DFT results

| formula | space group | theory | bulk modulus [GPa] |
|---|---|---|---|
| La₆Co₂Pd | P-31m, No. 162 | r2SCAN+rVV10 | 19 |
| BaAg₄Al₄ | P4₂/nmc, No. 137 | r²SCAN | 71 |